{"formula": "HgAl2Se4", "sg": "I41/amd", "case": "neutral Hg-on-Al antisite, 28-atom cell", "xc": "PBE+D3(BJ)", "remark": "doubtful", "net magnetic moment of the simulation cell (spin only) [μB]": 0.441, "maximum local spin moment [μB]": 0.100}
{"formula": "ZnGeN2(0 1 0) surface", "sg": "No. 14", "case": "9.6 Å thick layer", "xc": "HSE06@PBE", "valence band maximum below the vacuum level [eV]": 6.8}
{"formula": "fcc Pd", "xc": "DFT (LDA)", "remark": "doubtful", "electronic density of states near the Fermi level (within about 0.4 eV) [states/eV per atom]": 1.615}
{"formula": "Ga3P2As(1 0 0) surface", "sg": "No. 119", "case": "3.9 Å thick layer", "xc": "DFT-PBE", "calculated minimum direct energy gap [eV]": 1.758}
{"formula": "Bi3AlGa2", "sg": "No. 156", "case": "thallium-for-aluminum substitution, sublattice concentration 1/4", "xc": "DFT-PBEsol", "a [Å]": 4.514, "lattice parameter c [Å]": 11.05, "average distance from the dopant site to its 4 nearest neighbors [Å]": 2.915, "ΔV/V (per-atom volumes) [%]": 1.992}
{"formula": "Ag2S(0 1 0) surface", "sg": "No. 63", "case": "7.4 Å thick layer", "xc": "DFT-PBE", "surface energy per unit area [J/m2]": 0.1}
{"formula": "SnCa2O4(0 1 0) surface", "sg": "No. 55", "case": "14.5 Å thick layer", "xc": "rigid-ion Morse (force field)", "surface energy per unit area [J/m2]": 1.5}
{"formula": "ZrHf3N4", "sg": "No. 44", "xc": "DFT (LDA)", "formation energy per atom [eV atom⁻¹]": -2.2}